First-principles data

* 3C-GaP, point defect Co_Ga, 1 in 27: r2SCAN+rVV10 substitution energy 1.64 eV
* Ti2Si3C5 [I-4m2], point defect Hf_Ti, 1 in 10: hybrid DFT (HSE06) (remark: doubtful: the cell isn't fully relaxed) substitution energy 0.37 eV
* Mg3Zn5S7Se [P3m1], point defect Cd_Zn (site 5 of 5), 1 in 15: hybrid DFT (HSE06) (remark: doubtful: it includes the strain energy of another functional's geometry) substitution energy 0.38 eV
* Hf2ZrSe2Te4 [P3m1], As substituting for Se (next to 3 Zr), 1 in 8: HSE06+D3(BJ) (remark: doubtful: it includes the strain energy of another functional's geometry) substitution energy 1.73 eV
* chalcopyrite MgSiAs2 [I-42d], Y substituting for Mg, 1 in 16: DFT-PBEsol substitution energy 0.35 eV
* Ruddlesden-Popper Ba2ZrO4 [I4/mmm], C substituting for O (next to 2 Zr), 1 in 20: hybrid DFT (HSE06) substitution energy 8.98 eV
* CdSn3O4 [P21/m], point defect N_O (site 1 of 4), 1 in 16: DFT (LDA) (remark: doubtful: it includes the strain energy of another functional's geometry) substitution energy 3.55 eV
* La4AsTe3 [Cmmm], point defect Cl_Te (site 2 of 2), 1 in 12: PET-OMat-S (machine-learned potential) substitution energy -0.10 eV
* ZrNi2Si2 [I4/mmm], point defect Pd_Zr, 1 in 5: BLYP (remark: doubtful: it includes the strain energy of another functional's geometry) substitution energy 2.57 eV
* HfTiCu2Ge4 [P4mm], point defect W_Ti, 1 in 4: AM05 (remark: doubtful: it includes the strain energy of another functional's geometry) substitution energy 1.66 eV
* SrAgCu [I-4m2], point defect Pt_Cu, 1 in 10: MACE-MPA-0 (machine-learned potential) substitution energy -1.20 eV
* BaLaSi2 [P21/m], point defect Sr_Ba, 1 in 8: DFT (r2SCAN) substitution energy 0.04 eV
* BeZn7Te8 [Amm2], point defect Cd_Zn (site 2 of 4), 1 in 14: hybrid DFT (HSE06) substitution energy 0.09 eV
* AgSe2O5 [P-1], point defect Cd_Ag, 1 in 4: r2SCAN+D3(BJ) substitution energy -2.37 eV
* Mg14InSn [P4/mmm], point defect Cd_Mg (site 2 of 5), 1 in 28: GAM substitution energy -0.09 eV
* δ′-Ti2N [I41/amd], point defect Nb_Ti, 1 in 20: r2SCAN+rVV10+SOC (remark: doubtful: it includes the strain energy of another functional's geometry) substitution energy 0.76 eV
* LaYGaAl [F-43m], point defect Ge_Al, 1 in 16: MACE-MPA-0 (machine-learned potential) substitution energy -0.71 eV
* Sc2ZnAl3 [R-3m], point defect Lu_Sc, 1 in 8: DFT-PBEsol substitution energy 0.07 eV
* SrAl4O7 [C2/c], point defect Br_O (site 1 of 4), 1 in 28: r2SCAN+D3(BJ) substitution energy 6.91 eV
* BeZnS2 [Pna21], point defect Al_Zn, 1 in 8: SG4 substitution energy 1.62 eV
* wolframite InTaO4, point defect Pt_Ta, 1 in 4: BLYP (remark: doubtful: it includes the strain energy of another functional's geometry) substitution energy 10.00 eV
* W2MoTe6 [P-6m2], point defect Cr_Mo, 1 in 4: rVV10 substitution energy 0.69 eV
* Magnéli phase Ti6O11 [P-1], point defect P_O (site 1 of 11), 1 in 22: hybrid DFT (HSE06) (remark: doubtful: it includes the strain energy of another functional's geometry) substitution energy 6.40 eV
* Nb3S4 [P63/m], point defect B_S (6-fold site), 1 in 16: SevenNet-0 (machine-learned potential) substitution energy 1.09 eV
* WMo2Ge3Si3 [Cm], substitutional vanadium impurity at the Mo site (next to 6 Ge and 4 Si), 1 in 6: DFT (LDA) (remark: doubtful: it includes the strain energy of another functional's geometry) substitution energy 0.10 eV
* B-type Sc2O3, point defect Pb_Sc (site 3 of 3), 1 in 12: DFT (r2SCAN) substitution energy 8.55 eV
* perovskite YScO3, point defect Hf_Y, 1 in 8: r2SCAN+rVV10 (remark: doubtful: it includes the strain energy of another functional's geometry) substitution energy 2.96 eV
* ScNi6Ge4 [P-6m2], Ga substituting for Ge (9-fold site), 1 in 12: MACE-MPA-0 (machine-learned potential) substitution energy 0.10 eV
* AgCuCdSiS4 [I-4], point defect Sb_Cd, 1 in 4: hybrid DFT (HSE06) (remark: doubtful: it includes the strain energy of another functional's geometry) substitution energy 2.73 eV
* Ag4Cu3Al [R3m], point defect Au_Ag (site 1 of 4), 1 in 16: DFT-PBEsol substitution energy -0.26 eV
* HfCr2Al5 [C2/m], point defect Ti_Hf, 1 in 4: DFT (r2SCAN) (remark: doubtful: the cells may be in different spin or electronic states, so their differences needn't come from the stated change) substitution energy -4.01 eV
* TiS2I2, point defect Sb_S (site 1 of 2) in a sheet, 1 in 12: r2SCAN+D3(BJ) (remark: doubtful: it includes the strain energy of another functional's geometry) substitution energy 1.68 eV